DFT results

[WC] monoclinic rubidium chromium iodide RbCrI3 (C2/m, #12), spin-restricted (remark: doubtful: it includes the strain energy of another functional's geometry): energy relative to the ferromagnetic start = 1659 meV per Cr atom